Computed values

[B(OH)₃]⁰(aq), trigonal planar, singlet by B3LYP-D4/C-PCM with no outer waters -> B–OH distance 1.371 Å